According to hybrid DFT (HSE06), Y3Cu4Ge4 in #71 (+3% uniaxial strain parallel to [001]) (remark: doubtful: the average over energy may be far from the value at the Fermi level itself, and can even change the other way) has a DOS near EF (about ±0.4 eV) of 0.171 states/eV per atom.
According to CHGNet 0.3.0 (machine-learned potential), FeGaO4 in #109 (ε_biax = +0.8% in the (001) plane) has a strain energy of 0.653 meV atom⁻¹ and a mean in-plane stress σ∥ (positive = tensile) of 1.199 GPa.